Calculated properties

- monoclinic Mg$_{2}$MoWSe$_{8}$ (space group C2): rVV10 (remark: doubtful: the cell and its end members may not have kept one structure) energy of mixing ΔE$_{mix}$ (reference states: MgWSe$_{4}$ and MgMoSe$_{4}$, both in space group C2/c) -0.008 meV per atom